rock-salt LiBr (Fm3̄m)
functional: the relaxation of a second structure type (r2SCAN+rVV10)
DFT bandgap Eg in the zincblende structure: 5.61 eV